Simulation summary

Calculations on the a-Y0.9Ga0.1O1.5/ML MoS2 interface with r2SCAN meta-GGA (remark: a learned potential made the glass; this method failed its lab check) yield an insulator mass density ρ of 4.953 g/cc and an insulator ε_∞ of 3.749.
With a dielectric-dependent hybrid with spin–orbit coupling, we obtain for PbZr0.75Sn0.25O3/PbZrO3 on PbZr0.75Sn0.25O3(001) (remark: this method failed a lab check: barrier for electrons) an E_c(PbZrO3) - E_c(PbZr0.75Sn0.25O3) of 0.102 eV.
Calculations on the tetragonal TlInTe2(100)/monoclinic La2Si2O7(100) interface with r2SCAN+rVV10 with HSE06 band edges yield an E_v(TlInTe2) - E_v(La2Si2O7) of 1.83 eV and an E_c(TlInTe2) - E_c(La2Si2O7) of -4.20 eV.
With r2SCAN+rVV10 with HSE06 band edges, we obtain for the tetragonal CuBS2(101)/tetragonal BaMoO4(101) interface an E_v(CuBS2) - E_v(BaMoO4) of 2.83 eV and an E_c(CuBS2) - E_c(BaMoO4) of 0.04 eV.
Calculations on Mo(110) on a Mg-terminated KMgF3(001) (cubic perovskite type) substrate with r2SCAN+rVV10 (remark: this method failed a lab check: a work of adhesion's change between two substrates) yield a work of separation of 0.58 J/m2, an adhesion energy W_ad (capped at twice the metal's surface energy) of 0.58 J/m2 and an equilibrium wetting angle θ_eq of 146 deg.
Calculations on fluorine in an interstitial site at the dimer-containing SiO2/Si(001) interface (2D concentration of 1.69×10¹⁴ atoms per cm²) with HSE06 hybrid DFT (remark: energies inside the insulator are largely the cost of charging the slab; a lone dopant may differ; an idealized interface; this method failed its lab check) yield an energy difference, interstitial in the Si interior minus principal interface site of 1.96 eV, an energy of an interstitial at the interface relative to the main interface site of 0.00 eV and a site preference energy for O substitution in the interface, measured from the main interface site of -0.10 eV.
Calculations on Pm-3m CoGa(110) on I4/mcm Cr5B3(101) with r2SCAN+rVV10 yield a work of separation of 4.22 J/m2, a shortest nearest-neighbor distance across the interface of 1.95 Å and a contact potential difference Φ(CoGa) − Φ(Cr5B3) of 0.15 eV.
Calculations on hexagonal GaS(0001) on trigonal SrZn2As2(0001) with r2SCAN+rVV10 yield a work of separation of 0.28 J/m2, a shortest nearest-neighbor distance across the interface of 2.97 Å and an interface dipole barrier of -0.36 eV.
Calculations on Fm-3m VN(100) on Pnma SrHfO3(010) with r2SCAN+rVV10 yield a shortest nearest-neighbor distance across the interface of 2.12 Å and an interface dipole barrier of 0.84 eV.
With r2SCAN+rVV10, we obtain for Fm-3m NiSi2(111) on P41212 SiO2(101) a shortest nearest-neighbor distance across the interface of 1.64 Å and an interface dipole barrier of -2.69 eV.
Calculations on hexagonal Cd(10-11) on orthorhombic PbZrO3(001) with r2SCAN+rVV10 (remark: this method failed a lab check: work of separation) yield a work of separation of 0.69 J/m2.
Calculations on PbW in contact with a-ZrO2 with r2SCAN meta-GGA (remark: a learned potential made the glass; this method failed a lab check: effective work function on HfO₂) yield an effective gate work function φ_m,eff of 4.209 eV.
Calculations on a Ru2B3/6H-SiC(0001) stack with r2SCAN with HSE06 band edges (remark: this method failed its lab check) yield an electron Schottky barrier of -0.23 eV and a hole Schottky barrier of 3.14 eV.
Calculations on Pd2Si on AlSb(110) with r2SCAN meta-GGA yield an energy per unit interface area of 0.44 J/m2.
Calculations on the PtSTe/TiNBr vdW heterojunction with r2SCAN+rVV10 (remark: unreliable, as it has next to no gap) yield an interlayer binding energy of 13.03 meV Å⁻², an interfacial distance of 3.665 Å and an interfacial dipole step ΔV of -0.728 eV.
Calculations on tetragonal NbPd3(101) on orthorhombic GeAsSe(001) with r2SCAN+rVV10 (remark: this method failed a lab check: work of separation) yield a work of separation of 2.46 J/m2.
With r2SCAN+rVV10, we obtain for In(101) on a MgF2(110) (rutile type) substrate (remark: this method failed a lab check: a work of adhesion's change between two substrates) a work of separation of 0.40 J/m2, an adhesion energy W_ad (capped at twice the metal's surface energy) of 0.40 J/m2 and an equilibrium wetting angle θ_eq of 103 deg.
Calculations on the PtSeTe/WTeSe vdW heterojunction with HSE06 with r2SCAN's spin-orbit shift yield a calculated band gap E_g of WTeSe of 1.493 eV and a calculated band gap E_g of PtSeTe of 1.131 eV.
Calculations on cubic GaP(110) on orthorhombic YScO3(100) with r2SCAN+rVV10 yield a work of separation of 1.41 J/m2, a shortest nearest-neighbor distance across the interface of 1.93 Å and an interface dipole barrier of 1.35 eV.
With r2SCAN+rVV10, we obtain for the In2Se3-oct/GaSe vdW heterojunction an interlayer binding energy of 12.50 meV Å⁻², an interfacial distance of 3.502 Å and an interfacial dipole step ΔV of 0.161 eV.
Calculations on largely disordered PbTa in contact with a-ZrO2, with 7 interfacial O atoms per nm² with r2SCAN meta-GGA (remark: a learned potential made the glass) yield a vacuum work function of the electrode cleaved from the insulator of 4.798 eV.
Calculations on hexagonal ZrTe(11-20) on hexagonal NbGe2(10-10) with r2SCAN+rVV10 yield a work of separation of 2.09 J/m2, a shortest nearest-neighbor distance across the interface of 2.70 Å and a contact potential difference Φ(ZrTe) − Φ(NbGe2) of -0.11 eV.
Calculations on W(110) on a BaO(001) (rock salt type) substrate with r2SCAN+rVV10 with HSE06 band edges yield an electron Schottky barrier of 0.55 eV.
Calculations on crystalline Zr3MoN4 on amorphous ZrO2 with r2SCAN meta-GGA (remark: a learned potential made the glass; this method failed its lab check) yield an effective gate work function φ_m,eff of 3.519 eV.